At the GGA-PBE level, tetragonal Ba₂InNbO₆ (P4/mmm) (+1% biaxial strain in the (001) plane) (remark: doubtful) shows a CBM effective mass of 0.47 m₀.
According to GGA-PBEsol, tetragonal Sr₃HfTi₂O₉ (P4/mmm) (at 2.5 GPa) has a CBM effective mass of 0.60 m₀.
At the GGA-PBEsol level, Sr2AlNbO6 (P4/mmm) (+1.5% uniaxial strain along [100], other dimensions held) (remark: doubtful) shows a CBM effective mass of 0.40 m₀.
At the SCAN level, monoclinic InAl₃N₄ (Cm) shows a CBM effective mass of 0.26 m₀.
At the GGA-PBE level, trigonal AlBNP (P3m1) (-2% biaxial strain in the (0001) plane) shows a CBM effective mass of 0.42 m₀.
According to r²SCAN, Cd2V2O7 (C2/m) (-2.4% biaxial strain in the (001) plane) has a CBM effective mass of 1.66 m₀.
According to rev-vdW-DF2, tetragonal LiOH (P4/nmm) has a CBM effective mass of 0.67 m₀.
At the GLLB-SC level, spinel CdY₂Se₄ shows a CBM effective mass of 0.20 m₀.
At the AM05 level, orthorhombic Cs₂Ba₂Cl₅Br (Cmmm) shows a CBM effective mass of 0.46 m₀.
According to vdW-DF, Sr2HfSnO6 (I4/m) (-3% uniaxial strain along [110], other dimensions held) (remark: doubtful: the cells may be in different spin or electronic states, so their differences needn't come from the stated change) has a CBM effective mass of 0.50 m₀.
According to GGA-PBEsol, triclinic CsTlAs₂F₁₂ (P-1) has a CBM effective mass of 1.16 m₀.
At the RPBE+D3 level, monoclinic SnSiO₄ (P2₁) shows a CBM effective mass of 0.63 m₀.
At the r²SCAN level, rhombohedral Al₂AsSb (R3m) shows a CBM effective mass of 0.12 m₀.
According to WC, trigonal PbZnSSe (P3m1) has a CBM effective mass of 0.74 m₀.
According to GGA-PBEsol, orthorhombic Cu₂GaAlO₄ (Pnnm) has a CBM effective mass of 0.56 m₀.
According to r²SCAN+rVV10, monoclinic Pb₃SeO₆ (P2₁/m) has a CBM effective mass of 1.13 m₀.
According to DFT-LDA, monoclinic InGa₂P₃ (Cm) has a CBM effective mass of 0.17 m₀.
According to GGA-PBEsol, monoclinic PbSi₅N₈ (Pm) has a CBM effective mass of 0.55 m₀.
At the GGA-PBEsol level, Sr2ZrTiO6 (Amm2) (at 4 GPa) (remark: doubtful) shows a CBM effective mass of 2.03 m₀.
According to GGA-PBE, monoclinic SnMgGe₂N₄ (Cm) (+2.4% biaxial strain in the (001) plane, other dimensions held) (remark: doubtful: the k-points may have missed a band edge, or a crossing of bands) has a CBM effective mass of 0.57 m₀.
According to GGA-PBEsol, MgLaScO4 (I4mm) has a CBM effective mass of 0.63 m₀.
According to GGA-PBE, tetragonal K₃SbNb₂O₉ (P4/mmm) has a CBM effective mass of 0.31 m₀.
At the r²SCAN+rVV10 level, trigonal La₂LuAl₃O₉ (P-3m1) shows a CBM effective mass of 0.52 m₀.
According to GGA-PBEsol, cubic pyrochlore Ca₂Ta₂O₇ (+0.75% biaxial strain in the (111) plane) has a CBM effective mass of 0.70 m₀.